Computed values

According to GGA-PBEsol, silicon-site indium (site 2 of 4) in HfTi₄Mo₃Si₈ (space group Pmm2) (substituted fraction x = 1/16) has a substitution energy of 1.3 eV. At the GGA-PBEsol level, antimony-site bismuth in Zn₂Si₂As₃Sb (space group C2) (substituted fraction x = 1/4) shows a substitution energy of 0.5 eV. At the HSE level, cobalt on a lattice site (12-fold site) in Cr (space group Pm3̄n) (substituted fraction x = 1/32) shows a substitution energy of 1.0 eV. At the r2SCAN+rVV10 level, phosphorus-site germanium (site 1 of 3) in In₆N₂P₃As (space group P3m1) (substituted fraction x = 1/9) shows a substitution energy of 1.6 eV. According to rSCAN, niobium-site bismuth in C15 NbCo₂ (substituted fraction x = 1/8) (remark: doubtful: it includes the strain energy of another functional's geometry) has a substitution energy of 1.6 eV. According to GGA-PBEsol, niobium-site titanium in NbRh₄Al₅ (space group P4/mmm) (substituted fraction x = 1/4) has a substitution energy of -0.4 eV. According to MACE-MPA-0 (machine-learned potential), oxygen-site sulfur in delafossite YCuO₂ (space group R3̄m) (substituted fraction x = 1/26) has a substitution energy of 3.2 eV. At the GGA-PBEsol level, gold-site copper in PtAuGa₂ (space group P3̄m1) (substituted fraction x = 1/9) shows a substitution energy of 0.5 eV. According to HSE, aluminum-site silicon (next to 6 Al, 4 Cu and 4 Rh) in RhCu₂Al₃ (space group P4/mmm) (substituted fraction x = 1/12) has a substitution energy of 1.1 eV. According to SevenNet-l3i5 (machine-learned potential), oxygen-site chlorine (site 2 of 3) in CsTaP₂O₈ (space group C2/m) (substituted fraction x = 1/24) has a substitution energy of 2.5 eV. At the r²SCAN level, nickel-site palladium (next to 4 Co, 2 Fe, 2 Mn and 4 Ni) in MnFeCo₂Ni₄ (space group P4̄m2) (substituted fraction x = 1/16) shows a substitution energy of 0.1 eV. At the DFT-LDA level, rhodium-site ruthenium in Hf₂Ti₃Rh (space group R3̄m) (substituted fraction x = 1/4) (remark: doubtful: it includes the strain energy of another functional's geometry) shows a substitution energy of 0.5 eV. At the SevenNet-0 (machine-learned potential) level, copper-site silver (site 3 of 3) in Cu₂C₃S₃ (space group P1̄) (substituted fraction x = 1/8) shows a substitution energy of 0.4 eV. According to r²SCAN, chromium-site hafnium in C11b Cr₂Al (substituted fraction x = 1/18) has a substitution energy of 1.1 eV. According to PET-OMAD-S (machine-learned potential), titanium-site hafnium in TiVRu (space group I4mm) (substituted fraction x = 1/9) has a substitution energy of 0.5 eV. At the DFT-LDA level, carbon-site bismuth in AgNCO (space group P2₁/m) (substituted fraction x = 1/8) (remark: doubtful: it includes the strain energy of another functional's geometry) shows a substitution energy of 3.4 eV. According to GGA-PBEsol, palladium-site platinum in La₂PdGe₂ (space group C2/m) (substituted fraction x = 1/6) has a substitution energy of -0.4 eV. According to r2SCAN+SOC, silver-site palladium in NiAgCu₂In₂ (space group P3m1) (substituted fraction x = 1/6) has a substitution energy of -0.8 eV. At the GGA-PBEsol level, aluminum-site platinum in Ti₃AlC₂ (space group P6₃/mmc) (substituted fraction x = 1/8) shows a substitution energy of -0.2 eV. According to PET-OMat-S (machine-learned potential), phosphorus-site antimony in Sr₃MgP (space group Pm3̄m) (substituted fraction x = 1/8) has a substitution energy of 1.2 eV. According to rVV10, selenium-site arsenic (next to 3 Zr) in Hf₂ZrSe₂Te₄ (space group P3m1) (substituted fraction x = 1/8) has a substitution energy of 1.4 eV. At the HSE level, chromium-site manganese in alpha-TiCr₂ (substituted fraction x = 1/16) shows a substitution energy of 0.4 eV. According to r²SCAN, Sb substituting for Sn in Mg4HfSnO8 (space group F-43m) (1 in 4) (remark: doubtful) has a substitution energy of 1.8 eV. At the vdW-DF-cx level, tin-site bismuth in kesterite Cu₂ZnSnSe₄ (substituted fraction x = 1/4) (remark: doubtful: it includes the strain energy of another functional's geometry) shows a substitution energy of 0.9 eV. At the MACE-MPA-0 (machine-learned potential) level, Y substituting for Pt in L10 CoPt (space group P4/mmm) (1 in 16) shows a substitution energy of 0.2 eV. According to r²SCAN, Zn substituting for Al in ScW2Al4 (space group I4/mmm) (1 in 16) has a substitution energy of 0.4 eV. At the GGA-PBEsol level, Nb substituting for Zr in Zr2N2Te (space group P-3m1) (1 in 12) shows a substitution energy of 1.9 eV. According to DFT-LDA, silicon-site indium in Si₂GeSn (space group Fmm2) (substituted fraction x = 1/16) (remark: doubtful) has a substitution energy of 0.3 eV. According to PET-OMat-S+D3(BJ) (machine-learned potential), Ta substituting for Nb in Sr2AlNbO6 (space group Fm-3m) (1 in 4) has a substitution energy of -1.3 eV. At the r²SCAN level, tantalum-site tin (next to 4 Ga, 8 Ta and 3 Zr) in ZrTa₃Ga₂ (space group Fmm2) (substituted fraction x = 1/18) shows a substitution energy of 1.1 eV. At the r2SCAN+D3(BJ)+SOC level, Se substituting for P (site 1 of 6) in InAlP2 (space group Pm) (1 in 12) shows a substitution energy of 0.6 eV. At the HSE level, niobium-site molybdenum in NbPt₅Pd₂ (space group I4/mmm) (substituted fraction x = 1/5) shows a substitution energy of 2.3 eV.